MnSbO$_{3}$ (R3m, rhombohedral), -3% biaxial strain parallel to (0001), zero out-of-plane strain by RPBE (remark: doubtful) → mean density of states in a window of roughly ±0.2 eV centred on E$_{F}$ 0.128 states/eV per atom, spin polarization ratio near the Fermi energy 99.16 %
Ga2NP (P-6m2) by PBE (remark: doubtful) → mean density of states in a window of roughly ±0.2 eV centred on E$_{F}$ 0.076 states/eV per atom
ZrMoS$_{5}$ (Pm, monoclinic), under 4 GPa by LDA (remark: doubtful) → mean density of states in a window of roughly ±0.2 eV centred on E$_{F}$ 0.257 states/eV per atom
alpha-titanium monoxide, +2% biaxial strain parallel to (001), zero out-of-plane strain by GFN1-xTB (tight binding) (remark: doubtful: it relaxed to a cell whose proportions differ from the given one's by over 8%) → mean density of states in a window of roughly ±0.2 eV centred on E$_{F}$ 1.373 states/eV per atom, E(ε) − E(0) 9.693 meV atom⁻¹, half-trace of the in-plane stress tensor (compression negative) 5.926 GPa